Computed values

Formula & Symmetry & Theory & Result \\
\hline
AlNaO₃Rb₂ & C2/m & r2SCAN meta-GGA & energy above the hull (EAH) 31 meV/atom; cohesive energy per atom 4.22 eV/atom; ρ 3.70 g/cm^3 \\
Cl₆K₂TlU & C2/m & r2SCAN+U & density of states effective mass for electrons 1.8 m₀; conduction-band effective DOS at 300 K 5.8e+19 cm⁻³; gap to the next-higher conduction band in the same spin channel 0.07 eV; energy separation to the opposite-spin conduction band minimum 0.20 eV; effective mass of holes 40 m₀; hole DOS effective mass 9.7 m₀ \\